Simulation summary

HfIrCu [Cmcm, No. 63]
functional: HSE06 hybrid DFT
density of states N(E) averaged over approximately EF ± 0.2 eV: 0.465 states/eV per atom

Mg2Zn3SSe4 [Cm, No. 8]
functional: r2SCAN meta-GGA
mean atomic volume: 23.4 Å3/atom